DFT results

Formula & Space group & Method & Result \\
\hline
orthorhombic HgCd2Te3 & Cmc2_1, No. 36 & r2SCAN+rVV10 & mean net atomic charge of Hg from Bader analysis 0.19 e; mean net atomic charge of Cd from Bader analysis 0.60 e; mean net atomic charge of Te from Bader analysis -0.47 e \\
monoclinic CrSn3Br2Cl6 & C2/m, No. 12 & r2SCAN+U+rVV10 & density of states effective mass for electrons 1.5 m_e; 300 K effective density of conduction-band states NC 4.8e+19 cm^-3; gap to the next-higher conduction band in the same spin channel 0.69 eV; hole mass 1.6 m_e; valence-band density-of-states effective mass 2.8 m_e; hole effective density of states (Nv) at 300 K 1.1e+20 cm^-3 \\
monoclinic PbBiO2(NO3) & Cm, No. 8 & r2SCAN+rVV10 & valence-band density-of-states effective mass 2.9 m_e; hole effective density of states (Nv) at 300 K 1.3e+20 cm^-3; energy separation ΔE to the next valence band 0.83 eV \\
Ho3Pd2Ga9 & Immm & r2SCAN & V/N 17.7 Å³ per atom \\
W4Al17 & C2/c & r2SCAN & N(EF) with SOC 0.24 per eV per atom; SOC-corrected cohesive energy 4.52 eV/atom \\
tetragonal Sc12Mg3Hf & P4/mmm, No. 123 & r2SCAN & Sc 3d electron count per atom (filled states) 1.9; EF-referenced center of mass of the occupied Sc 3d partial DOS -0.86 eV; Hf 5d electron count per atom (filled states) 3.3; EF-referenced center of mass of the occupied Hf 5d partial DOS -0.98 eV \\
orthorhombic SrNi5Ge2 & Immm, No. 71 & r2SCAN & V/N 14.6 Å³ per atom \\
C8H12NNaO10 & P-1 & r2SCAN+rVV10 shifted to the HSE06 gap & refractive index at 589 nm in a direction 18° from the a axis 1.53; index of refraction at 589 nm for polarization perpendicular to the ac-plane 1.79; principal refractive index at 589 nm (axis inclined 25° to c) 1.81 \\
rhombohedral Sc4Co2CuGa & R-3m, No. 166 & r2SCAN & V/N 16.9 Å³ per atom \\
monoclinic CsRbNiCl4 & P2_1/m, No. 11 & r2SCAN+U+rVV10 shifted to the HSE06 gap & refractive index at 589 nm in a direction 36° from the a axis 1.68; refractive index along the b axis at 589 nm 1.68; principal refractive index at 589 nm (axis inclined 51° to c) 1.72 \\
tetragonal Rh5Zn4Ge & P4/mmm, No. 123 & r2SCAN & R at λ = 450 nm 49 %; R at λ = 550 nm 50 %; R at λ = 633 nm 53 %; R at λ = 650 nm 53 % \\
hexagonal ScAuGa & P-62m, No. 189 & r2SCAN & calculated Eg 0.00 eV \\
monoclinic Hg2Cr2TaS6 & C2/m, No. 12 & r2SCAN+rVV10 & magnetic moment 0.00 Bohr magnetons per atom \\
tetragonal ScPt3Zn2 & P4/mmm, No. 123 & r2SCAN & intraband plasma frequency 4.66 eV; rms band velocity at the Fermi level 6.39 ×10⁵ m/s; resistivity–mean free path product (ρλ) 16.1 ×10⁻¹⁶ Ω m²; ħω_p,min 4.51 eV; maximum Drude plasma frequency 4.95 eV; resistivity × MFP along the best axis 15.4 ×10⁻¹⁶ Ω m² \\
orthorhombic Na2LuWO4(PO4) & Ibca, No. 73 & r2SCAN & nearest-neighbour P–O distance 1.53 Å; nearest-neighbour W–O distance 1.77 Å; nearest-neighbour Lu–O distance 2.22 Å; nearest-neighbour Na–O distance 2.27 Å \\
orthorhombic Na2SiO3 & Cmc2_1, No. 36 & r2SCAN & Bader volume averaged over Na sites 8.7 Å3; Bader volume averaged over Si sites 2.9 Å3; Bader volume averaged over O sites 18.7 Å3 \\